Formula  Symmetry  System  Theory  Density of states N(E) averaged over approximately EF ± 0.4 eV [states/eV per atom]
Ni3Al5  P4/mmm, No. 123  Au substitutional on Ni (site 2 of 3), 16.7% Au doping  PBEsol  0.382